Calculated properties

Q: What does rev-vdW-DF2 on r2SCAN+rVV10 geometries give for Re adatom on a free-standing graphene monolayer with one missing C atom (remark: the same calculation in r2SCAN+rVV10 missed its lab check)?
A: The energy of the most strongly bound site measured from the adatom state on the pristine sheet is -8.27 eV and the energy at the top of the pass-through path measured from the adatom state on the pristine monolayer is -4.45 eV.